Computed values

According to DFT-r2SCAN, Nb2 Tl1 V3 (Amm2) has a mean distance from Nb to its 2 nearest neighbours of 2.614 Å.